Computed values

H at an interstitial site in low-density amorphous InGaZnO<sub>4</sub>, ρ = 5.53 g cm⁻³ | DD-PBE0 (remark: a learned potential made the glass; not checked against measurements; leaves out levels buried in the valence band; some of its traps are shallow in r2SCAN, and may ionise in a larger cell) | standard deviation over sites of the filled Kohn-Sham defect level (charge -1, as a hydroxyl beside two trapped electrons) 0.44 eV
amorphous SiO<sub>2</sub> with 4.1 OH/nm², reaction [C4H9O3P]H* + HfI4 → [C4H9O3P]HfI3* + HI at a full inhibitor layer of butylphosphonic acid (bound by BuPO3H2 + OH* → PC4H10O3* + H2O; 3.4 per nm²), 1.45 nm² periodic slab, gas held at 10 Pa | transition-state theory on HSE06-D3(BJ)//r²SCAN+rVV10 (remark: not checked against measurements; one patch of a glass that a learned potential made; the slab has a lower form; with estimated vibrations) | Arrhenius activation energy of the reaction from the adsorbed state (250 °C) 0.31 eV | log10 of the rate constant of the reaction from the adsorbed state in s⁻¹ (250 °C) 10.1 | log10 of the reaction probability per collision (250 °C) 0.0